Simulation summary

1. Y4S5O in Cm: DFT (PBEsol) (remark: doubtful: it includes the strain energy of another functional's geometry) formation energy -2.5 eV atom⁻¹
2. Hf2Ti2CN3 in R3m, -1% biaxial strain in the (0001) plane: DFT (PBE) mean density of states in a window of roughly ±0.2 eV centred on E<sub>F</sub> 0.352 states/eV per atom, energy relative to the unstrained structure 3.775 meV atom⁻¹, avg. in-plane stress (+ = tension) -5.365 GPa
3. wurtzite aluminum arsenide, constrained to the GaAs lattice: GW (G0W0 from LDA) calculated E<sub>gap</sub> 2.2 eV [lab value: unstrained AlAs (cubic, F-43m): band gap 2.16 eV (indirect)]
4. CdP<sub>2</sub>S<sub>6</sub>Zn, 2D slab: DFT (PBE) electron affinity (EA) 4.2 eV
5. YLuAl2O6 (yttrium lutetium aluminum oxide) in P-3m1, (10-10) biaxial strain, ε = -1%: DFT (r2SCAN) directionally averaged hole effective mass (harmonic mean) 1.266 m₀, energy relative to the unstrained structure 2.423 meV atom⁻¹, avg. in-plane stress (+ = tension) -3.106 GPa
6. gadolinium niobium antimonide (Gd<sub>3</sub>NbSb<sub>5</sub>) in #193: PBE+U average volume per atom 26 Å^3/atom
7. barium gallium tin hydride (BaGaSnH) in #156, constrained to the SrGaSnH lattice: DFT (PBE) average nearest-neighbor distance ⟨d<sub>NN</sub>⟩ 2.192 Å, mean Ba-site bond distance (CN = 3) 2.626 Å
8. Al<sub>3</sub>AsPSb in #156, ε<sub>biax</sub> = -1.5% in the (0001) plane: DFT-LDA calculated E<sub>gap</sub> 0.3 eV
9. HfNbO4 (hafnium niobium oxide) in P-4m2, uniaxial strain ε = -1% along [001]: DFT (PBE) mean density of states in a window of roughly ±0.2 eV centred on E<sub>F</sub> 0.648 states/eV per atom
10. potassium cobalt fluoride (KCoF<sub>4</sub>) in #38: PBE+U lattice constant a 3.942 Å, lattice parameter b 15.81 Å, c 9.062 Å
11. Bi<sub>2</sub>Se<sub>3</sub>Te<sub>3</sub>Y<sub>2</sub> in #8, ε<sub>biax</sub> = -4.5% in the (100) plane: MACE-MPA-0+D3(BJ) (machine-learned potential) energy relative to the unstrained structure 27.44 meV atom⁻¹, avg. in-plane stress (+ = tension) -3.325 GPa
12. magnesium mercury zinc sulfide (Mg<sub>2</sub>HgZnS<sub>4</sub>) in #8: DFT (PBEsol) electron effective mass 0.18 m₀